When a Sb_S center in rhombohedral manganese sulfide [R-3m, #166] (1-in-14 replacement) is calculated with GGA-PBE (remark: doubtful), the total spin moment per cell is 0.002 Bohr magnetons and the largest atomic spin magnetic moment is 4.078 Bohr magnetons.

We ran PBE+D4 on P substituting for O in RbTlO [P4/nmm] (1 in 8) (remark: doubtful) and found that its total spin moment per cell is 1 Bohr magnetons.

When N substituting for O (4-fold site) in YNbO4 [P2/c] (12.5% N) is calculated with GGA-PBEsol, the total spin moment per cell is 1 Bohr magnetons and the largest atomic spin magnetic moment is 0.466 Bohr magnetons.

When a Vac_Ti^× center in tetragonal K1 La1 O6 Ti2 [P4/mmm, #123] (calculated in a cell of 40 atoms) is calculated with r²SCAN (remark: doubtful), the total spin moment per cell is 4 Bohr magnetons.

When Si substituting for As in Al3NAs2 [I-4m2] (1 in 10) is calculated with mBJ, the total spin moment per cell is 1 Bohr magnetons and the largest atomic spin magnetic moment is 0.162 Bohr magnetons.

When a C_N center in cubic germanium nitride [I-43d, #220] (6.25% C-doped) is calculated with RPBE, the total spin moment per cell is 1 Bohr magnetons and the largest atomic spin magnetic moment is 0.240 Bohr magnetons.

We ran GGA-PBE on a Vac_Cd^× center (site 1 of 5) in trigonal Cd5 Mg1 Se6 [P3m1, #156] (calculated in a cell of 48 atoms) (remark: doubtful: the moment doesn't fit the electron count, so bands are partly filled on this k-mesh) and found that its total spin moment per cell is 1.555 Bohr magnetons and its largest atomic spin magnetic moment is 0.240 Bohr magnetons.

When a N_S center (next to 1 S) in rhombohedral Fe1 Mg3 S8 [R-3, #148] (6.25% N-doped) is calculated with GGA-PBEsol (remark: doubtful), the total spin moment per cell is 0.996 Bohr magnetons and the largest atomic spin magnetic moment is 0.406 Bohr magnetons.